Calculated properties

Crystal; Functional; Result; measured
spinel MgRh2O4; r²SCAN; net magnetic moment μ 0.00 μB/atom; -
(111)-oriented C49-TiSi2 surface; r²SCAN; work function 4.32 eV; TiSi2 (Fddd): work function = 3.95 eV